DFT results

trigonal Nb$_{2}$N (diniobium nitride) in P-31m, aluminum diffusing by the vacancy mechanism, occupying the Nb lattice site, associated with a missing Nb atom by optB86b-vdW on r2SCAN geometries (remark: not checked against measurements) -> solute-vacancy binding energy (positive if they attract) 0.10 eV
gaseous Zr(OMe)4(CO), name: carbonyltetramethoxozirconium by binary-encounter-Bethe (BEB) theory on Hartree-Fock orbitals with an ωB97M-V threshold (remark: not checked against measurements; Hartree-Fock's electronic state may differ from DFT's) -> total electron-impact ionization cross section at 10 eV 0.134 Å², total electron-impact ionization cross section at 12 eV 0.808 Å², total electron-impact ionization cross section at 15 eV 2.64 Å², total electron-impact ionization cross section at 20 eV 6.96 Å², total electron-impact ionization cross section at 30 eV 14.5 Å², total electron-impact ionization cross section at 50 eV 21.6 Å²
gas-phase electron–SeOBr$_{2}$ collision process yielding the SeOBr⁺ fragment ion, a neutral Br atom and 2 free electrons by B2GP-PLYP-D3(BJ)//ωB97X-D3(BJ) (remark: not checked against measurements) -> thermochemical threshold energy at 0 K 10.92 eV
interstitial H in a non-crystalline In-Ga-Zn mixed oxide (In:Ga:Zn = 3:2:1 by moles of metal), site-averaged by HISS + transition-state theory with r2SCAN prefactors (remark: a learned potential made the glass; not checked against measurements; in r2SCAN it would probably ionise first at some sites) -> log10 of the lowest-barrier hop's rate per second (charge -1, H moves among the metals, at 100 °C) 2.2, log10 of the lowest-barrier hop's rate per second (charge -1, H moves among the metals, at 250 °C) 5.2, log10 of the lowest-barrier hop's rate per second (charge -1, H moves among the metals, at 400 °C) 7.0
4H-SiC(0001), with one H on each top Si atom, reaction Si-H* + Si2Cl6 → Si-Si(SiCl3)Cl2* + HCl (ligand exchange on a hydrogen-ended surface; SiCl3 = trichlorosilyl), 0.98 nm² cell by RPBE//r2SCAN+rVV10 (remark: not checked against measurements; on the hexagonally stacked one of this polytype's two terraces) -> activation barrier (from the adsorbed state) 4.10 eV, transition-state energy (relative to the separated reactants) 4.34 eV, reverse barrier (from the adsorbed products) 2.26 eV, overall barrier (largest rise from any state to a later one, desorption included) 4.34 eV
Cl substituting for Si at the (113) twin boundary in C54 TiSi2, 2.79 solute atoms per nm², with a the shortest axis and c the longest by r2SCAN + Landauer transport (remark: this method missed its lab check on pure metals' clean boundaries; may not be converged) -> specific resistance added to the clean boundary's 0.76 fΩ m², specific resistance 2.43 fΩ m², mean electron reflection probability 59.3 %, Landauer conductance per area 0.2443 ×10¹⁵ S/m²
cubic Cu (copper) in Fm-3m, antimony at a substitutional copper site at the extrinsic stacking fault on the (111) plane by PBEsol on r2SCAN geometries (remark: not checked against measurements) -> segregation energy (on the site nearest the fault plane, negative if bound) -0.145 eV
a Ge dangling bond (backed by two Ge and one O) near the interface of Al2O3 on Ge(001), 0.9 Å into the Ge from interface 1, the upper (001) face of Ge against Al2O3, total charge +1, reaction: Ge-H + H in a bond of the channel → bare Ge + H2 by HISS + transition-state theory with a kT/h prefactor (remark: one path at one site in one model; the bonds that change differ from those named; not checked against measurements) -> log10 of the zero-point-corrected forward rate per second (at 125 °C) 0.6, log10 of the zero-point-corrected forward rate per second (at 400 °C) 5.9
amorphous In-Ga-Zn oxide (In:Ga:Zn = 1:1:4), O atom (bonded to 1 In, 1 Ga and 2 Zn; 3.28 Å from the defect) at an O vacancy holding two H (charge +2; as one H on metal and a hydroxyl; the missing O was bonded to 4 Zn; nearest metals Zn at 2.0 Å, Zn at 2.3 Å, Zn at 2.3 Å, Zn at 2.3 Å and Zn at 3.5 Å) by DFT-r2SCAN (remark: such values missed their lab check; a learned potential made the glass) -> quadrupole coupling C_Q of ¹⁷O -1.72 MHz, field-gradient asymmetry η 0.82
amorphous HfO2 with 6.7 OH per nm², 1-hexene adsorbed, 1.19 nm² cell, gas at 10 Pa by transition-state theory on HSE06-D3(BJ)//r2SCAN+rVV10 (remark: not checked against measurements; one patch of a glass that a learned potential made) -> log10 of the equilibrium fractional coverage by the intact molecule, ignoring reactions (250 °C) -3.6
R-type MoS$_{2}$ homobilayer switching from AbA BcB to AbA CaC stacking by interlayer sliding, strain: -4% biaxial, stacking order: bottom → top, anions: uppercase by DFT (LDA) (remark: not checked against measurements) -> energy of a shear domain wall (Frenkel-Kontorova model) 1.160 eV/nm, energy of a tensile domain wall (Frenkel-Kontorova model) 1.844 eV/nm, width of a tensile domain wall (Frenkel-Kontorova model) 6.71 nm
Si-N bond breaking by H$_{3}$PO$_{4}$ (aqueous, SiO_xN_y cluster model Si(NHSiH$_{3}$)(OSiH$_{3}$)(OH)-NHSiH$_{3}$), associative attack at 1 molar etchant, with 3 more water molecules included explicitly by r2SCAN-D4/SMD//B3LYP-D4 (remark: this method missed its lab check) -> Gibbs energy of the reactant complex relative to the separated reactants (25 °C) 22.1 kJ/mol, Gibbs energy of the first transition state relative to the separated reactants (Si-O forms, 25 °C) 43.6 kJ/mol, Gibbs energy of the intermediate relative to the separated reactants (adduct, 25 °C) 2.9 kJ/mol, Gibbs energy of the second transition state relative to the separated reactants (Si-N breaks, 25 °C) 17.2 kJ/mol, Gibbs energy of the product complex relative to the separated reactants (25 °C) -33.9 kJ/mol
vacancy-compensated antipolar Pbca-ZrO$_{2}$ (6.25 cation% Al, 6.25 cation% Y, 3.12% of O sites vacant), fully relaxed, single Zr$_{28}$Al$_{2}$Y$_{2}$O$_{62}$ SQS by r2SCAN+rVV10 -> effective coordination number of O 3.3, mean bond length of O 2.126 Å
antipolar Pbca ZrO$_{2}$ (100) slab in vacuum (6 cation layers), ε$_{∥}$ = +3% (biaxial), both faces clean, (hkl) in the 10.1 × 5.3 × 5.1 Å setting by r2SCAN+rVV10 (remark: not checked against measurements; it may have no barrier to the lower form; only metastable) -> mean cation Bader charge in cation layer 1 (counted from the surface, mean of both faces) 2.58 e, mean cation Bader charge in cation layer 2 (counted from the surface, mean of both faces) 2.66 e, mean cation Bader charge in cation layer 3 (counted from the surface, mean of both faces) 2.68 e
orthorhombic B3 V2 in Cmcm by LAK (remark: not checked against measurements) -> Fermi surface area summed over both spins 30.3 Å⁻², mean Fermi velocity 4.45 ×10⁵ m/s, density of states at the Fermi level 0.389 states/(eV atom)
CN(ads) layer on ScSi(010) (Sc/Si-term., c < a < b), 1.16 nm² surface supercell by rev-vdW-DF2 (remark: not checked against measurements; the surface itself rearranges; may be far too high, as forms that rebuild the surface were set aside) -> mean formation energy per adsorbate (8.6 per nm², against CH4(g), NH3(g) and H2(g)) 2.09 eV, mean formation energy per adsorbate (9.5 per nm², against CH4(g), NH3(g) and H2(g)) 2.22 eV, mean formation energy per adsorbate (10.3 per nm², against CH4(g), NH3(g) and H2(g)) 2.46 eV